Calculated properties

WSTe [P-6m2] was studied in r²SCAN+rVV10, where its average volume per atom equals 21.5 Å^3/atom.